First-principles data

## ZnPb2SnSe2S2 (P21/m)
PET-OMat-S (machine-learned potential) results
ΘD (elastic): 150.1 K

## Ba2AlTe4 (P21/m), I-for-Te substitution (site 1 of 3), 1 out of 16
GGA-PBEsol results
remark: doubtful
energy of substitution: -0.33 eV

## CsLiMnTe2 (I-4m2)
r2SCAN+rVV10 results
remark: not the ground state
max. atomic spin moment ms: 4.539 μB

## Pb6Sn6S8TeSe3 (Cm)
PET-OMAD-S (machine-learned potential) results
formation energy per atom: -0.48 eV atom⁻¹

## CsSrBr3 (R3c), (11-20) facet, 4.2 Å slab
r²SCAN results
ionization energy: 6.47 eV

## Ga3P2As (C2/m), neutral P self-interstitial, 36-site supercell, all Δμ = 0 relative to the elemental phases
GGA-PBEsol results
defect formation energy: 2.54 eV

## Ca2MgAu (P4/mmm)
HSE results
remark: doubtful
DOS within ~0.2 eV of EF: 0.583 states/eV per atom

## Y3RhPd2In2Sn (Cm), neutral Y vacancy (site 2 of 2), 27-atom cell, from the pure elements
PET-MAD-S 1.6 (machine-learned potential) results
defect formation energy: 3.47 eV

## ZrCuGa (F-43m)
GGA-PBEsol results
lowest optical phonon frequency at Γ (imaginary shown as negative): 196.2 1/cm

## NbTe2 (P63/mmc), sheet, 1L
r²SCAN results
DOS within ~0.2 eV of EF: 0.738 states/eV per atom

## MgS (P42/mnm), (100) facet, 10.2 Å slab
HSE results
calculated minimum vertical band gap: 4.684 eV

## Cd4FeOSe4 (I-4), (100) surface, 13.6 Å film
r²SCAN results
⟨dNN⟩: 2.322 Å
vertical distance between the film's topmost and bottommost nuclei: 13.31 Å
minimum interatomic distance: 2.059 Å

## ScSeCl (Pmmn), sheet, 3-layer stack
HSE06+D3 results
ionization energy: 6.61 eV

## B2 NiAl (Pm-3m), Mg-for-Ni substitution, 1 out of 16
DFT-LDA results
remark: doubtful: it includes the strain energy of another functional's geometry
energy of substitution: 2.53 eV

## AlAsO4 (Cmmm), N-for-O substitution (next to 2 Al and 1 As), 1 out of 32
HSE results
calculated widest DOS gap near the Fermi level EF: 3.216 eV
calculated energy separation between the highest filled and lowest empty states: 3.216 eV
cell spin magnetic moment: 1 μB
max. atomic spin moment ms: 0.678 μB

## BaAuGa2, (11-20) film, about 9 Å thick (on the ordered crystal's own axes)
r²SCAN results
calculated E_gap: 0.00 eV